{"formula": "removal of one hydrogen atom from an isolated PdH₂ molecule to leave PdH", "xc": "r2SCAN-D4//ωB97X-D3(BJ)", "remark": "not checked against measurements; a species has a lower, rearranged form", "bond dissociation energy at 0 K [eV]": 1.35}
{"formula": "amorphous Si₃N₄ with surface densities of 4.3 NH₂ and 4.3 NH per nm²", "case": "Mo(CO)6 adsorbed on a full inhibitor layer of butyltrihydroxysilane (bound by Si(nBu)(OH)3 + NH2* → SiC4H11O3* + NH3; 3.4 per nm²), less one molecule per cell,, in-plane cell area 1.16 nm²", "xc": "optB88-vdW//r2SCAN+rVV10", "remark": "not checked against measurements; one patch of a glass that a learned potential made; the reference layer relaxed to a lower form; the slab has a lower form", "adsorption energy for molecular (undissociated) adsorption, negative if favourable [eV]": -1.11}
{"formula": "one Ir atom on free-standing monolayer 1H-MoS2 with two S vacancies, one in each face and as close as they can be", "xc": "RPBE on r2SCAN+rVV10 geometries", "remark": "the same calculation in r2SCAN+rVV10 missed its lab check", "adsorption energy at the most stable site, relative to the isolated atom (positive = bound) [eV]": 4.38, "saddle-point energy for permeation relative to the free atom [eV]": -2.22, "energy relative to an adatom on the pristine sheet at its deepest site [eV]": -1.93, "energy at the through-sheet saddle point with respect to an adatom on the defect-free sheet [eV]": 0.22}
{"formula": "wurtzite GaN with 8.33% Mg and 8.33% Hf on the cation sublattice", "case": "zero stress, one Ga₄₀Mg₄Hf₄N₄₈ SQS supercell, coherent switching path through the planar layered-hexagonal structure", "xc": "DFT (LDA)", "remark": "not checked against measurements", "polarization reversal barrier [meV per formula unit]": 333.3, "energy of the polarization-reversed state with respect to the starting state, for a fixed dopant arrangement [meV per formula unit]": 3.3, "Ps along c (ΔP/2) [μC/cm2]": 128.9}
{"formula": "reaction NbI5(g) + 2 SiHCl3(g) + 9/2 H2(g) → NbSi2(s) + 6 HCl(g) + 5 HI(g)", "xc": "rev-vdW-DF2", "remark": "this method missed its lab check, putting depositions too far uphill", "reaction energy (electronic) [eV]": 6.09, "ΔrG at 200 °C, pi = 1 bar for every gas [eV]": 3.52, "ΔrG at 300 °C, pi = 1 bar for every gas [eV]": 3.02, "ΔrG at 400 °C, pi = 1 bar for every gas [eV]": 2.53}
{"formula": "alpha-aluminum oxide", "case": "C substitutional on Al neighboring a Cl substitutional on O, charge +2, atom: Cl with 3 Al at 2.15 to 2.28 Å, 1 C at 2.60 Å and 6 O at 2.62 to 2.72 Å, part of the defect", "xc": "PBEsol ΔSCF on r2SCAN geometries", "remark": "such values missed their lab check, which had only other elements", "Cl 2p core-level binding energy shift relative to substitutional Cl on the O site in charge state +1 [eV]": -0.85}
{"formula": "oxygen-deficient B-doped rutile TiO₂ (2 Ti-site B and 1 O vacancy in 12 f.u.)", "case": "energetically preferred among sampled configurations, mechanically free, P1 structure", "xc": "r2SCAN+rVV10", "remark": "not checked against measurements; the rutile cell is partly reconstructed; the rutile cell can't hold a distortion that may lower it", "average Ti–ligand bond length [Å]": 1.929, "shortest Ti–ligand distance [Å]": 1.739, "Ti-site ECoN": 5.4, "maximum Ti displacement from the ideal position [Å]": 0.32, "average B–ligand bond length [Å]": 1.439, "shortest B–ligand distance [Å]": 1.386}
{"formula": "alpha-quartz SiO2", "sg": "P3221", "case": "Te on O's site, in its lowest form at each charge", "xc": "DFT (r2SCAN)", "remark": "the supercell may bias an open shell's anisotropy; not checked against measurements", "slope of defect formation energy vs. (001) biaxial tensile strain, charge state +1, Fermi level at VBM [meV/%]": -157, "dE_f/dε for uniaxial stress ∥ [100] (ε > 0 in tension, q = +1, EF = E_VBM, min. over orientations) [meV/%]": -119, "maximum strain derivative of the defect formation energy over orientations, uniaxial tension along [100], charge state +1, Fermi level at the VBM [meV/%]": -33}
{"formula": "a shorted capacitor of polar (Pca21) Hf0.5Zr0.5O2 (001) between W(110) electrodes", "case": "8 cation planes thick, ordered alloy, bcc W strained to fit the film, abrupt single-domain model, polarization counted from cubic fluorite, with 1/6 O removed for each outermost cation at its top interface, polarized away from the top interface", "xc": "r2SCAN+rVV10", "remark": "not checked against measurements", "ratio of the out-of-plane polarization in the middle of the film to that of the bulk [%]": 108}
{"formula": "amorphous InGaZnO₄ with a low mass density of 5.53 g cm⁻³", "case": "Ga atom (bonded to 4 O; 3.44 Å from the defect) at interstitial H (charge +1; as a hydroxyl; nearest metals Zn at 2.3 Å, Ga at 2.4 Å, Zn at 2.8 Å, Zn at 2.9 Å and Zn at 3.1 Å)", "xc": "DFT (r2SCAN)", "remark": "such values missed their lab check; a learned potential made the glass", "C_Q (e²qQ/h) of ⁷¹Ga [MHz]": 21.4, "EFG asymmetry parameter η": 0.35}
{"formula": "gas-phase dissociation Y(vinyl)Cl2⁺ (rearranged) → YCl2⁺ + C2H3", "xc": "ωB97M-V//ωB97X-D3(BJ)", "remark": "not checked against measurements", "energy of dissociation at 0 K [eV]": 1.41}
{"formula": "hydroxylated monoclinic HfO₂(001) surface (7.6 bridging OH/nm²)", "case": "Si atom (in C3H9Si; bonded to 3 C, and to O of the surface) of reacted SiMe3Cl (split into C3H9Si (on O) and Cl (on Hf)), areal coverage of 0.95 per square nanometer", "xc": "r2SCAN ΔSCF on r2SCAN+rVV10 geometries", "remark": "not checked against measurements; other products may be lower", "Si 2p3/2 core-level shift with respect to Si bound to 3 C and Cl in gaseous trimethylchlorosilane [eV]": -1.03, "initial-state part of the Si 2p3/2 shift (relative to Si bonded to 3 C and Cl in gaseous SiMe3Cl) [eV]": 0.03, "final-state (screening) part of the Si 2p3/2 shift (relative to Si bonded to 3 C and Cl in gaseous SiMe3Cl) [eV]": -1.06}